We ran r²SCAN on Mg2CoRuAs2 [Ibam] and found that its magnitude of the Co quadrupole coupling constant is 18.9 MHz, its highest ν_NQR(Co) is 3.99 MHz, its EFG tensor eigenvalue V_zz for Ru is -2.61 ×10²¹ V/m², its η_Q(Ru) is 0.53, its magnitude of the Ru quadrupole coupling constant is 29.0 MHz and its highest ν_NQR(Ru) is 8.28 MHz.
When La2Ti3O9 [P-1] is calculated with r²SCAN, the stiffness coefficient c45 is -7.9 GPa, the stiffness coefficient c46 is 2.8 GPa and the stiffness coefficient c56 is 6.7 GPa.
When RaBiPtO6 [P312] is calculated with r²SCAN, the magnitude of the Pt spin magnetic moment with spin-orbit coupling is 0.28 μ_B.
When KBiGeS4 [P21/c] is calculated with r²SCAN+rVV10 shifted to the HSE06 gap, the RI (long-wavelength limit) is 2.52, the high-frequency dielectric constant ε_∞ is 6.34, the refractive index n (λ = 589 nm) is 2.72, the Δn (long-wavelength limit) is 0.150, the birefringence value (Δn) at λ = 589 nm is 0.208 and the direct absorption onset at α = 1 μm⁻¹ is 2.90 eV.
When Rb2LiVCl6 [C2/m] is calculated with HSE, the calculated bandgap energy is 3.10 eV.
We ran r²SCAN on CoSn [Pnma] and found that its largest sphere-integrated spin magnetic moment is 1.31 μ_B and its stabilization energy of the best altermagnetic state over the best competing magnetic state is -98 meV per magnetic atom.
We ran r²SCAN on Sr2Cu3Ga [Fmmm] and found that its volume-normalised absorption cross-section of a small spherical particle in water over 400–700 nm is 29 μm²/μm³ and its volume-normalised absorption cross-section of a small spherical particle in water over 700–1350 nm is 6.4 μm²/μm³.
When BaSe2 [Cm] is calculated with r²SCAN+rVV10, the m_e* (3° from [101]) is 0.26 m0, the electron effective mass along [010] is 1.1 m0 and the m_e* (5° from [10−1]) is 1.3 m0.
When CaAg4F6 [P1] is calculated with r²SCAN, the shortest Ag–F distance is 2.20 Å and the shortest Ca–F distance is 2.26 Å.
We ran r²SCAN on Zr4SnC2Bi [P-6m2] and found that its electronic density of states at the Fermi level N(E_F) is 0.44 per eV per atom.
When Cs4RbI5 [Immm] is calculated with r²SCAN+rVV10, the electron effective mass m_n* (density of states) is 0.35 m0, the conduction-band effective DOS at 300 K is 5.2e+18 cm^-3, the spacing of the two lowest CBs is 0.41 eV, the valence-band hole effective mass is 3.0 m0, the valence band DOS mass is 5.7 m0 and the effective density of states in the valence band at 300 K is 3.4e+20 cm^-3.
We ran r²SCAN on Nd5Ir2 [C2/c] (remark: metallic, and in good metals electrons carry most of the heat) and found that its electronic thermal conductivity LσT at 300 K (Wiedemann–Franz) is 3.5 W/(m·K), its Pugh ratio (K/G) is 3.04, its longitudinal sound velocity v_L is 3.04 km/s, its shear-wave speed c_s is 1.45 km/s, its average speed of sound is 1.63 km/s, its Debye temperature (Θ_D) is 158 K and its glass limit of κ_lat is 0.35 W/(m·K).
When Gd6FeCl10 [P-1] is calculated with r²SCAN+rVV10, the conduction-band effective mass is 40.00 m0.
When Cu5PS4Cl2 [Amm2] is calculated with r²SCAN, the conduction-band effective mass is 0.59 m0.
We ran r²SCAN on Ca3Ce2ThN6 [C2/m] and found that its conduction-band effective mass is 17.00 m0.
When La2FeRu2 [Immm] is calculated with r²SCAN, the shortest Fe–Ru distance is 2.52 Å and the shortest La–Ru distance is 3.00 Å.
We ran r²SCAN+rVV10 on Ti5Te8 [C2/m] and found that its stiffness coefficient c44 is 32.1 GPa, its stiffness coefficient c55 is 39.2 GPa, its stiffness coefficient c66 is 44.3 GPa, its stiffness coefficient c15 is -3.5 GPa, its stiffness coefficient c25 is -8.2 GPa and its stiffness coefficient c35 is 6.0 GPa.
We ran r²SCAN on Ag6S2F3 [P-1] and found that its shear modulus of elasticity is 9.2 GPa, its elastic modulus is 26.1 GPa, its Poisson ratio is 0.42, its ρ_calc is 6.74 g/cm³, its inverse volume compressibility is 45.8 GPa and its A_U is 7.7.
When SmOBr (samarium oxybromide) [P4/nmm] is calculated with r²SCAN+rVV10 shifted to the HSE06 gap, the RI at 589 nm (polarization ⊥ c) is 2.10 and the refractive index for 589 nm light polarised parallel to the c-axis is 2.02.
We ran r²SCAN on La(SH)2Br [P21/m] and found that its pressure derivative of the band gap is -38.6 meV/GPa, its calculated hydrostatic deformation potential of the gap (dE_g/dlnV) is 1.11 eV, its calculated dE_g^dir/d ln V is 1.11 eV and its inverse volume compressibility is 28.7 GPa.
We ran r²SCAN on Mn5Ru6Ga [Cmmm] and found that its stiffness coefficient c11 is 384 GPa, its stiffness coefficient c12 is 78.1 GPa, its stiffness coefficient c13 is 157 GPa, its stiffness coefficient c22 is 386 GPa, its stiffness coefficient c23 is 158 GPa and its stiffness coefficient c33 is 306 GPa.
We ran r²SCAN+rVV10 on Cs2RbK3I6 [C2/m] and found that its shortest K–I distance is 3.50 Å, its shortest Rb–I distance is 3.69 Å and its shortest Cs–I distance is 3.77 Å.
When Tl2CuBr3Cl [Immm] is calculated with r²SCAN+rVV10, the cell volume per atom is 28.2 Å^3/atom.
When CoTaSe4 [Pmn21] is calculated with r²SCAN+rVV10, the density of states at the Fermi energy including spin-orbit interaction is 0.12 per eV per atom.
We ran HSE on PbTmCuSe3 [Pnma] (remark: 4f levels left out) and found that its calculated minimum vertical gap between the valence and conduction bands is 2.15 eV.
When Ag8In4Ga [Pmm2] is calculated with r²SCAN, the electronic density of states at the Fermi level N(E_F) is 0.32 per eV per atom.
When ScFe10Si2 [Immm] is calculated with r²SCAN, the electronic density of states at the Fermi level N(E_F) is 0.54 per eV per atom.
We ran r²SCAN on Sc12Cr5C15 [P-62m] and found that its per-atom electron population of the occupied Sc(3d) states is 1.7, its E_F-referenced center of mass of the occupied Sc 3d partial DOS is -2.72 eV, its per-atom electron population of the occupied Cr(3d) states is 5.1, its E_F-referenced center of mass of the occupied Cr 3d partial DOS is -2.41 eV, its per-atom electron population of the occupied C(2p) states is 3.3 and its E_F-referenced center of mass of the occupied C 2p partial DOS is -3.53 eV.
When CuC6H8O4·2H2O [P-1] is calculated with r²SCAN+rVV10 shifted to the HSE06 gap, the RI (long-wavelength limit) is 1.61, the high-frequency dielectric constant ε_∞ is 2.60, the refractive index n (λ = 589 nm) is 1.63, the Δn (long-wavelength limit) is 0.124, the birefringence value (Δn) at λ = 589 nm is 0.133 and the V_d is 56.
We ran r²SCAN+U on NiW3(PO4)6 [P1] and found that its calculated bandgap energy is 1.23 eV.
We ran r²SCAN on Y4Ru3Au [P4/mmm] and found that its formation energy is -0.49 eV atom⁻¹.
When Hf2ZrMn [P4/mmm] is calculated with r²SCAN, the imaginary part of the interband dielectric function at 0.5 eV is 80, the imaginary part of the interband dielectric function at 0.75 eV is 61, the imaginary part of the interband dielectric function at 1 eV is 55, the imaginary part of the interband dielectric function at 1.25 eV is 36, the imaginary part of the interband dielectric function at 1.5 eV is 25 and the imaginary part of the interband dielectric function at 2 eV is 15.